Simulation summary

transition-state theory on r2SCAN+rVV10 run on non-crystalline HfO2 with 6.7 surface OH groups per square nanometer, reaction C2H3O2* + H2 → AcOH + H* at a full inhibitor layer of acetic acid (bound by AcOH + OH* → C2H3O2* + H2O; 6.7 per nm²), 1.19 nm² cell, gas at 10 Pa (remark: this method missed its lab check on layers' densities and losses; one patch of a glass that a learned potential made; with estimated vibrations) finished: Arrhenius-form activation energy for release of the gaseous product from the surface at 250 °C = 0.60 eV, log10(ν_des / s⁻¹) of the gaseous product at 250 °C = 16.8, decadic logarithm of the rate constant for release of the gaseous product from the surface in s⁻¹ at 250 °C = 11.1
transition-state theory on optB88-vdW//r2SCAN+rVV10 run on non-crystalline SiO2 with 4.1 surface OH groups per square nanometer, reaction Mo(CO)6 → Mo(CO)5* + CO at a full inhibitor layer of 2,2,6,6-tetramethyl-3,5-heptanedione (enol) (bound by Hthd + OH* → C11H19O2* + H2O; 1.4 per nm²), 1.45 nm² cell, gas at 10 Pa (remark: not checked against measurements; one patch of a glass that a learned potential made; the reference layer relaxed to a lower form; the separated products may be too high; the slab has a lower form; with estimated vibrations) finished: Arrhenius-form activation energy for release of the gaseous product from the surface at 250 °C = 0.18 eV, decadic logarithm of the rate constant for release of the gaseous product from the surface in s⁻¹ at 250 °C = 11.8